First-principles data

1. BaLaAgS3 in Cmcm: OFR2 (remark: doubtful: it includes the strain energy of another functional's geometry) heat of formation -1.9 eV per atom
2. Cd$_{4}$PbSTe$_{4}$ in R3m: HSE06 (remark: doubtful: it includes the strain energy of another functional's geometry) heat of formation -0.5 eV per atom
3. La$_{3}$In$_{2}$Ga in P-3m1: LDA heat of formation -0.5 eV per atom
4. CaCu$_{3}$ in R-3m: LDA heat of formation -0.1 eV per atom
5. MoRh$_{2}$Al in P4/mmm: r2SCAN+rVV10 heat of formation -0.6 eV per atom
6. Al$_{3}$BN$_{4}$ in R3m: PBEsol heat of formation -1.2 eV per atom
7. SiC$_{2}$N$_{4}$ in Pn-3m: r2SCAN+SOC heat of formation -0.2 eV per atom
8. SrMgPd$_{6}$ in P4/mmm: PBEsol heat of formation -0.4 eV per atom